First-principles data

We ran AM05 on Be6CdHgS8 in F-43m and found that its theoretical energy gap is 2.45 eV.
We ran PBEsol+DMFT on BaCoRhGe2 in I-4m2 and found that its theoretical energy gap is 0.00 eV.
When the (100) surface plane of Zn6S5Te in C2 (thickness t = 11.6 Å) is calculated with hybrid DFT (HSE06), the theoretical energy gap is 2.92 eV.
When the (010) surface of Nb2TiC3 in C2/m (9.3 Å film) is calculated with r2SCAN+D3(BJ), the theoretical energy gap is 0.00 eV.